Simulation summary

Calculations on an Au-on-In substitution (Au(In)) in In₃AlAs₄ in P-43m (chemically ordered alloy) with G0W0@r2SCAN + r2SCAN+rVV10 relaxation energies (remark: spin-orbit coupling matters here, and is left out; less sure for a partly filled d or f shell; a charge may not be stable; not converged with the cell's size; not checked against measurements) yield an ε(-/2-) − E_v of 1.01 eV. Calculations on the gas-phase dissociation MoCl2(NCMe)2⁺ → MoCl(NCMe)2 + Cl⁺ (NCMe: acetonitrile) with ωB97M-V//ωB97X-D3(BJ) (remark: not checked against measurements; far from the other functionals) yield a ΔE_diss(0 K) of 10.03 eV.